Simulation summary

At the EAM (force field) level, Co$_{3}$Fe$_{2}$Ni$_{6}$Pt (No. 6) (+2% biaxial strain in the (010) plane, other dimensions held) shows an E$_{strain}$ of 9.810 meV per atom and an average in-plane normal stress (+ tensile, − compressive) of 6.634 GPa.
According to SevenNet-0 (machine-learned potential), ordered Mo$_{0.5}$W$_{0.5}$O$_{3}$ (No. 99) has a V/N of 14.5 A^3/atom.
At the DFT-PBEsol level, a two-dimensional crystal of MoSe$_{2}$ (+2.4% uniaxial strain in its plane, at right angles to a shortest lattice vector, other dimensions held) shows a calculated E$_{g}$ of 1.47 eV.
At the DFT (r2SCAN) level, V2ZrSnH2 (Pmm2) shows a D(E) averaged from about 0.2 eV below to about 0.2 eV above E$_{F}$ of 0.393 states/eV per atom.
At the DFT-PBE level, NbO$_{6}$Sr$_{2}$Ti (No. 123) shows an a-axis lattice constant of 4.004 Å, a lattice parameter c of 8.013 Å, a calculated density of 5.324 g/cm^3, a nearest-neighbor distance averaged over all atoms of 2.147 Å, a shortest Sr–X distance (X in the first shell) of 2.739 Å and a maximum distance from Sr to its first-shell neighbors of 2.929 Å.
According to PET-OMAD-S (machine-learned potential), Mg2AsI (R3m) (+3% biaxial strain in the (0001) plane, other dimensions held) (remark: without LO-TO splitting) has a highest phonon wavenumber at q = 0 (without LO–TO splitting) of 332 1/cm.
At the PBE+D3(BJ) level, ReMo$_3$S$_8$ (Pmm2, orthorhombic) shows a maximum distance from Mo to its first-shell neighbors of 2.438 Å.
According to mBJ, GeO$_{8}$SiSn$_{2}$ (No. 35) has a hole eff. mass (directional harmonic avg.) of 1.914 m₀.
According to DFT-PBEsol, antifluorite K2PtCl6 (Fm-3m) has a calculated minimum vertical band gap of 1.644 eV.
At the LDA (VWN) level, GaSbTi$_{6}$ (No. 187) shows a calculated E$_{g}$ of 0.00 eV.
At the DFT-PBE level, a two-dimensional crystal of Se$_{2}$Te$_{2}$TiZr (+3% biaxial strain in its plane) (remark: without LO-TO splitting) shows a highest phonon wavenumber at q = 0 (without LO–TO splitting) of 253 1/cm.
According to HSE06@PBE, Al$_{2}$LaLuO$_{6}$ (No. 164) has a calculated E$_{g}$ of 4.99 eV.